1. orthorhombic Ag1 Na1 Rb2 Te2 (space group Pccm): DFT-PBE density 4.30 g/cm³, cohesive energy 2.47 eV/atom
2. tetragonal In1 Pt2 Sc1 (space group I4/mmm): DFT-r2SCAN density 13.06 g/cm³, cohesive energy 5.46 eV/atom, states at Fermi level 0.41 per eV per atom
3. tetragonal B4 Co4 Lu1 Zr1 (space group P4/mmm): DFT-r2SCAN density 8.52 g/cm³, energy above competing phases 22 meV/atom, cohesive energy 5.94 eV/atom, states at Fermi level 0.46 per eV per atom
4. Cs3Mn4Co4As7 (space group P4/mmm): DFT-r2SCAN density 5.60 g/cm³, cohesive energy 3.43 eV/atom, states at Fermi level 0.25 per eV per atom
5. tetragonal Eu1 K1 O2 (space group I-42d): DFT-PBE density 4.28 g/cm³, energy above competing phases 167 meV/atom, cohesive energy 4.43 eV/atom, states at Fermi level 1.75 per eV per atom [measured: Eu1 K1 O2 (α-NaFeO2 type, R-3m): density = 5.47 g/cm³ (powder, directly measured, not X-ray density)]
6. rhombohedral Co1 O6 Sr3 Zn1 (space group R-3c): DFT-r2SCAN density 5.68 g/cm³, energy above competing phases -23 meV/atom, cohesive energy 4.94 eV/atom
7. cubic Ba1 Cr2 O4 (space group Fd-3m): r²SCAN+U density 5.44 g/cm³ [measured: Ba1 Cr2 O4 (orthorhombic): density = 4.9 g/cm³]
8. triclinic Cu5 O10 Sr3 (space group P-1): DFT-r2SCAN density 4.96 g/cm³, energy above competing phases 9 meV/atom, cohesive energy 4.52 eV/atom, states at Fermi level 0.10 per eV per atom
9. cubic tantalum monoboride (TaB) (space group Fm-3m): r²SCAN+rVV10 density 13.30 g/cm³, cohesive energy 8.05 eV/atom, states at Fermi level 0.155 per eV per atom [measured: TaB (orthorhombic, Cmcm): density = 14.2 g/cm³ (298 K)]
10. β-platinum(II) iodide: r²SCAN+rVV10 density 7.68 g/cm³, cohesive energy 3.18 eV/atom [measured: density = 7.65 g/cm³; PtI2 (phase not stated): cohesive energy = 2.87 eV per atom (heats of formation)]
11. RePtAl3 (space group P3m1): DFT-r2SCAN density 9.53 g/cm³, energy above competing phases 261 meV/atom, cohesive energy 5.26 eV/atom, states at Fermi level 0.32 per eV per atom
12. tetragonal In1 K1 S2 (space group I-42d): DFT-PBE density 2.99 g/cm³, energy above competing phases 26 meV/atom, cohesive energy 3.26 eV/atom
13. tetragonal Br4 K2 Mg1 (space group I4/mmm): DFT-r2SCAN density 3.07 g/cm³, energy above competing phases 30 meV/atom, cohesive energy 3.10 eV/atom
14. tetragonal Br4 Ra1 Rb2 (space group I-42d): r²SCAN+rVV10 density 4.69 g/cm³, energy above competing phases -6 meV/atom, cohesive energy 3.54 eV/atom
15. BaGeO2(OH)2 (space group Fdd2): DFT-r2SCAN density 4.41 g/cm³, energy above competing phases -19 meV/atom, cohesive energy 4.71 eV/atom
16. Cs4AuI3 (space group Pm-3m): r²SCAN+rVV10 density 4.23 g/cm³, energy above competing phases 70 meV/atom, cohesive energy 2.77 eV/atom
17. tetragonal Ac2 Al1 Fe1 O6 (space group P4/mmm): r²SCAN+U density 8.70 g/cm³, energy above competing phases 10 meV/atom
18. cubic Ni1 Sc1 (space group Pm-3m): DFT-r2SCAN density 5.53 g/cm³, energy above competing phases -54 meV/atom, cohesive energy 4.81 eV/atom, states at Fermi level 0.65 per eV per atom
19. rhombohedral Al3 I15 La2 (space group R32): DFT-r2SCAN density 2.66 g/cm³, energy above competing phases 18 meV/atom, cohesive energy 3.04 eV/atom
20. Ca2LaPTe2 (space group P-3m1): r²SCAN+rVV10 density 4.59 g/cm³, energy above competing phases 47 meV/atom, cohesive energy 4.71 eV/atom
21. rhombohedral Bi1 Hf2 O6 Tl1 (space group R3): DFT-r2SCAN density 9.92 g/cm³, energy above competing phases 62 meV/atom, cohesive energy 6.05 eV/atom
22. orthorhombic Cr1 I1 Te2 V1 (space group Pnma): DFT-r2SCAN density 5.74 g/cm³, cohesive energy 3.36 eV/atom
23. monoclinic Fe2 Ni1 O6 V1 (space group P21): DFT-r2SCAN density 5.33 g/cm³, energy above competing phases 51 meV/atom, cohesive energy 5.42 eV/atom
24. orthorhombic F4 Fe2 O4 Sr3 (space group Imm2): r²SCAN+U density 4.93 g/cm³, energy above competing phases 153 meV/atom
25. tetragonal F6 Li1 Nb1 V1 (space group P42nm): r²SCAN+rVV10 density 4.28 g/cm³, energy above competing phases 99 meV/atom, cohesive energy 5.14 eV/atom
26. triclinic As1 Li1 Mn1 O5 (space group P-1): r²SCAN+U density 4.35 g/cm³, energy above competing phases 30 meV/atom
27. hexagonal Ag1 Ti1 Zn1 (space group P63/mmc): DFT-r2SCAN density 7.78 g/cm³, energy above competing phases 121 meV/atom, cohesive energy 3.06 eV/atom, states at Fermi level 0.54 per eV per atom
28. cubic F6 Li1 Rb2 Tl1 (space group Fm-3m): DFT-r2SCAN density 5.38 g/cm³, energy above competing phases -1 meV/atom, cohesive energy 3.74 eV/atom
29. Co8H (space group P-3m1): DFT-r2SCAN density 9.00 g/cm³, cohesive energy 4.42 eV/atom, states at Fermi level 0.63 per eV per atom
30. shandite-type Ni3Sn2S2: DFT-r2SCAN density 6.95 g/cm³, energy above competing phases 0 meV/atom, cohesive energy 4.16 eV/atom, states at Fermi level 0.41 per eV per atom [measured: density = 6.97 g/cm³ (rhombohedral, calculated from X-ray cell)]
31. rhombohedral C2 Ta3 (space group R-3m), ISPIN = 1: DFT-r2SCAN density 14.81 g/cm³, cohesive energy 8.53 eV/atom, states at Fermi level 0.245 per eV per atom
32. monoclinic Mn1 O4 Ru1 (space group P21/c): r²SCAN+U density 6.12 g/cm³